Computed values

When D022 niobium trialuminide (-1% (110) biaxial strain) is calculated with PET-OMAD-S (machine-learned potential), the energy relative to the unstrained structure is 2.819 meV/atom and the average in-plane stress (σxx + σyy)/2 (tensile > 0) is -3.018 GPa.
We ran rigid-ion Morse (force field) on zinc silicate-V (-3% (001) biaxial strain) and found that its energy relative to the unstrained structure is 19.35 meV/atom and its average in-plane stress (σxx + σyy)/2 (tensile > 0) is -11.42 GPa.